First-principles data

| formula | symmetry | case | method | result |
|---|---|---|---|---|
| tetragonal barium ruthenium oxide BaRuO₄ | #88 | (001) surface | r2SCAN | ionization energy 4.95 eV |
| CuMg(SO4)2 | P21/c | - | r²SCAN+U | magnetic moment 0.00 μB per atom |
| monoclinic Bi₃SbSe₆ | #11 | - | perturbation theory (r²SCAN) | electronic permittivity, as AMSET was given it 14.5 |
| Cs2SnGe3O9 | P63/m | - | HSE06 | calculated band gap 4.70 eV |
| tetragonal titanium silicide Ti₃Si₂ | #127 | - | r2SCAN | shear modulus 112 GPa; Young's modulus 270 GPa |
| tetragonal Mg-Co-Al compound Mg₂CoAl₈ | #123 | (102) surface, NSP calculation | r2SCAN | surface energy 1.16 J/m² |
| monoclinic CsSO₃F | #14 | - | r²SCAN+rVV10 | magnetic moment 0.00 μB per atom |
| cubic palladium selenide Pd₃Se₄ | #227 | - | r2SCAN | spin polarisation of the current, negative for the minority spin 0.00 %; lowest plasma frequency of any direction 2.86 eV; highest plasma frequency of any direction 2.86 eV; resistivity times mean free path 23.7 10⁻¹⁶ Ω m²; resistivity times mean free path, along the best axis 23.7 10⁻¹⁶ Ω m²; resistivity times mean free path, along the worst axis 23.7 10⁻¹⁶ Ω m² |
| Na2Ga2Ge | Cmcm | - | r2SCAN | magnetic moment 0.00 μB per atom |
| chalcopyrite BeGeP₂ | - | - | r²SCAN's bands fitted to HSE06's (with spin-orbit coupling) | band gap of the bands used, in HSE06 with spin-orbit coupling 1.57 eV |
| monoclinic InNaSi₂O₆ | #15 | - | HSE06 | formation energy -2.49 eV per atom |
| monoclinic silver cadmium aluminum telluride AgCdAlTe₃ | #8 | - | DD-RSH-CAM with spin-orbit coupling | calculated band gap 1.50 eV |